Computed values

AsGa in F-43m, #216, under a constant hydrostatic pressure of 8 GPa, in tension along [111], other stresses relaxed, stress and strain counted from the hydrostatic state by DFT-r2SCAN => volume change at 15% tensile strain 9.3 %, volume change at 17.5% tensile strain 11.3 %, volume change at 20% tensile strain 13.3 %, volume change at 21.4% tensile strain 14.5 %, volume change at 22.5% tensile strain 15.3 %, volume change at 23.8% tensile strain 16.5 %
Ir in Fm-3m, in biaxial tension in (111), equal strains in the plane, free along its normal by DFT-r2SCAN => dilatation (V − V_0)/V_0 at ε_biaxial = 0.8% 1.2 %, dilatation (V − V_0)/V_0 at ε_biaxial = 2% 3.0 %, dilatation (V − V_0)/V_0 at ε_biaxial = 4% 6.0 %, dilatation (V − V_0)/V_0 at ε_biaxial = 6% 9.0 %
Pd in Fm-3m, #225, in shear on (111) along [11-2], other stresses relaxed by DFT-r2SCAN (remark: a lower, probably false magnetic state was set aside) => change in volume when sheared to 17.5% strain 0.4 %, change in volume when sheared to 18.4% strain 0.5 %, change in volume when sheared to 19.2% strain 0.5 %, change in volume when sheared to 21% strain 0.6 %, change in volume when sheared to 24.5% strain 0.7 %
InP in F-43m, #216, in shear on (111) along [-1-12], other stresses relaxed by DFT-r2SCAN => change in volume when sheared to 21% strain -0.9 %, change in volume when sheared to 24.5% strain -1.1 %, change in volume when sheared to 28% strain -1.4 %
La2O3 in P-3m1, #164, A-type structure, in tension along [10-10], other stresses relaxed by DFT-r2SCAN => volume change at 26.2% tensile strain 8.8 %, volume change at 27.5% tensile strain 7.1 %
AlN in P63mc, ordered alloy with Y on 1 of 6 Al sites, wurtzite structure, neutral Al5YN6 cell of symmetry P31m, in tension along [0001], other stresses relaxed by DFT-r2SCAN => volume change at 14.3% tensile strain 9.5 %, volume change at 15% tensile strain 10.1 %, volume change at 15.6% tensile strain 10.6 %, volume change at 16.2% tensile strain 11.3 %
Rh in Fm-3m, #225, in uniaxial strain normal to (111), lateral lattice held by DFT-r2SCAN (remark: run without spin, though a magnetic state lies lower at the highest stress; past the first instability in r2SCAN) => volume change at 12% tensile strain 12.0 %, volume change at 15% tensile strain 15.0 %, volume change at 18% tensile strain 18.0 %, volume change at 21% tensile strain 21.0 %, volume change at 24% tensile strain 24.0 %, volume change at 27% tensile strain 27.0 %
Al in Fm-3m, #225, in shear on (111) along [-1-12], other stresses relaxed by DFT-r2SCAN => change in volume when sheared to 1.4% strain 0.0 %, change in volume when sheared to 3.5% strain 0.1 %, change in volume when sheared to 7% strain 0.4 %, change in volume when sheared to 10.5% strain 0.9 %, change in volume when sheared to 14% strain 1.7 %
Cu in Fm-3m, in uniaxial strain normal to (100), lateral lattice held by DFT-r2SCAN (remark: past the first instability in r2SCAN) => volume change at 30% tensile strain 30.0 %, volume change at 33% tensile strain 33.0 %, volume change at 36% tensile strain 36.0 %, volume change at 39% tensile strain 39.0 %, volume change at 42% tensile strain 42.0 %
AlNi in Pm-3m, #221, under a constant hydrostatic pressure of 4 GPa, in tension along [111], other stresses relaxed, stress and strain counted from the hydrostatic state by DFT-r2SCAN (remark: past the first instability in r2SCAN) => volume change at 15% tensile strain 8.2 %, volume change at 17.5% tensile strain 9.3 %, volume change at 20% tensile strain 10.6 %, volume change at 22.5% tensile strain 11.7 %, volume change at 25% tensile strain 12.9 %, volume change at 27.5% tensile strain 14.0 %
Al2Pt in Fm-3m, #225, fluorite-type structure, in tension along [111], other stresses relaxed by DFT-r2SCAN (remark: past the first instability in r2SCAN) => volume change at 17.5% tensile strain 4.0 %, volume change at 20% tensile strain 4.5 %, volume change at 22.5% tensile strain 5.2 %, volume change at 25% tensile strain 6.2 %, volume change at 27.5% tensile strain 7.4 %, volume change at 30% tensile strain 8.8 %
Ta in Im-3m, #229, in compression along [111], other stresses relaxed by DFT-r2SCAN (remark: past the first instability in r2SCAN) => volumetric strain (expansion positive) under 22% compressive strain -8.7 %, volumetric strain (expansion positive) under 24% compressive strain -9.9 %, volumetric strain (expansion positive) under 26% compressive strain -11.2 %, volumetric strain (expansion positive) under 28% compressive strain -12.5 %, volumetric strain (expansion positive) under 30% compressive strain -13.8 %
BN in F-43m, #216, in tension along [100], other stresses relaxed by DFT-r2SCAN => volume change at 15% tensile strain 12.0 %, volume change at 17.5% tensile strain 14.4 %, volume change at 20% tensile strain 17.0 %, volume change at 22.5% tensile strain 19.7 %, volume change at 25% tensile strain 22.7 %
GaN in P63mc, wurtzite structure, in shear on (10-11) along [-12-10], other stresses relaxed by DFT-r2SCAN => change in volume when sheared to 1.4% strain 0.0 %, change in volume when sheared to 3.5% strain 0.0 %, change in volume when sheared to 7% strain -0.1 %, change in volume when sheared to 10.5% strain -0.3 %, change in volume when sheared to 14% strain -0.5 %, change in volume when sheared to 17.5% strain -0.8 %
Mo in Im-3m, #229, in compression along [100], other stresses relaxed by DFT-r2SCAN => volumetric strain (expansion positive) under 0.8% compressive strain -0.4 %, volumetric strain (expansion positive) under 2% compressive strain -1.0 %, volumetric strain (expansion positive) under 4% compressive strain -2.0 %, volumetric strain (expansion positive) under 6% compressive strain -2.9 %, volumetric strain (expansion positive) under 8% compressive strain -3.6 %, volumetric strain (expansion positive) under 10% compressive strain -3.8 %
Al2O3 in R-3c, #167, corundum-type structure, in tension along [10-11], other stresses relaxed by DFT-r2SCAN => volume change at 13.9% tensile strain 9.3 %, volume change at 15% tensile strain 10.2 %, volume change at 16.2% tensile strain 11.4 %, volume change at 17.5% tensile strain 12.6 %
GaP in F-43m, #216, in tension along [110], other stresses relaxed by DFT-r2SCAN => volume change at 1% tensile strain 0.6 %, volume change at 2.5% tensile strain 1.4 %, volume change at 5% tensile strain 2.7 %, volume change at 7.5% tensile strain 3.9 %, volume change at 10% tensile strain 5.2 %, volume change at 12.5% tensile strain 6.2 %
Si in Fd-3m, ordered alloy with As on 1 of 8 Si sites, neutral Si7As cell of symmetry P-43m, in shear on (111) along [11-2], other stresses relaxed by DFT-r2SCAN => change in volume when sheared to 1.4% strain 0.0 %, change in volume when sheared to 3.5% strain 0.0 %, change in volume when sheared to 7% strain -0.1 %, change in volume when sheared to 10.5% strain -0.2 %, change in volume when sheared to 14% strain -0.5 %, change in volume when sheared to 17.5% strain -0.9 %
CoSi2 in Fm-3m, #225, fluorite-type structure, in tension along [100], other stresses relaxed by DFT-r2SCAN (remark: run without spin, though a magnetic state lies lower at the highest stress; past the first instability in r2SCAN) => volume change at 60% tensile strain 29.3 %, volume change at 62.5% tensile strain 31.0 %, volume change at 65% tensile strain 32.6 %
O3SrTi in Pm-3m, #221, cubic perovskite structure, in shear on (110) along [1-10], other stresses relaxed by DFT-r2SCAN (remark: in r2SCAN the structure is unstable, or nearly so, even before it's strained) => change in volume when sheared to 21% strain 4.8 %, change in volume when sheared to 24.5% strain 6.3 %, change in volume when sheared to 28% strain 8.0 %, change in volume when sheared to 31.5% strain 9.7 %, change in volume when sheared to 35% strain 11.6 %, change in volume when sheared to 38.5% strain 13.5 %
Ru in P63/mmc, #194, in compression along [10-10], other stresses relaxed by DFT-r2SCAN => volumetric strain (expansion positive) under 0.8% compressive strain -0.4 %, volumetric strain (expansion positive) under 2% compressive strain -1.0 %, volumetric strain (expansion positive) under 4% compressive strain -2.0 %, volumetric strain (expansion positive) under 6% compressive strain -2.9 %, volumetric strain (expansion positive) under 8% compressive strain -3.7 %, volumetric strain (expansion positive) under 10% compressive strain -4.0 %
W in Im-3m, #229, in tension along [211], other stresses relaxed by DFT-r2SCAN => volume change at 1% tensile strain 0.4 %, volume change at 2.5% tensile strain 1.1 %, volume change at 5% tensile strain 2.1 %, volume change at 7.5% tensile strain 3.2 %, volume change at 10% tensile strain 4.1 %, volume change at 12.5% tensile strain 5.0 %
TiN in Fm-3m, under a constant hydrostatic tension of 2 GPa, in tension along [111], other stresses relaxed, stress and strain counted from the hydrostatic state by DFT-r2SCAN => volume change at 1% tensile strain 0.5 %, volume change at 2.5% tensile strain 1.3 %, volume change at 5% tensile strain 2.7 %, volume change at 7.5% tensile strain 4.2 %, volume change at 10% tensile strain 5.8 %, volume change at 12.5% tensile strain 7.4 %
Ga2O3 in C2/m, β-gallia-type structure, axes b < c < a, β = 104°, in tension along [101], other stresses relaxed by DFT-r2SCAN => volume change at 1% tensile strain 0.3 %, volume change at 2.5% tensile strain 0.8 %, volume change at 5% tensile strain 1.6 %, volume change at 7.5% tensile strain 2.5 %, volume change at 8.8% tensile strain 3.0 %, volume change at 10% tensile strain 3.7 %